Q: What does HSE06-D3(BJ)//r²SCAN+rVV10 give for the etch step (*Ge)(*GeH)2Ge• + PF5(g) → (*Ge)(*GeH)2GeF + PF4(g) (the dangling bond taking F from PF5) on H-terminated Ge(110) (one H per surface Ge atom) (computational cell spanning 1.36 nm² in the surface plane) (remark: its k-points omit Γ, so the gap may be too wide)?
A: The E$_{LUMO}$ − E$_{vac}$ of the slab (after the step, any gaseous product desorbed) is -2.89 eV.

Q: What does r²SCAN+rVV10 give for the reaction O-H* + InMe3 → O-InMe2* + CH4 (first ligand exchange) on β-Si$_3$N$_4$(0001) surface with 6.0 OH/nm² and 6.0 NH/nm² (calculated in a cell of 1.50 square nanometers) (remark: one edge is a state of the slab's back)?
A: The E$_{LUMO}$ of the reacted slab vs. vacuum (any gas-phase product removed) is -1.74 eV.